At the r²SCAN level, the (21$\bar{3}$1) twin in hcp Ru with N atoms at the boundary (1.07 solute atoms per nm²) (remark: this method missed its lab check) shows a minimum segregation energy over all sites, relative to the most stable bulk Ru site (negative if bound) of -1.70 eV.